Simulation summary

DFT-r2SCAN predicts that MoCaSrTe4 [P2/m] has a formation enthalpy of -1.21 eV per atom.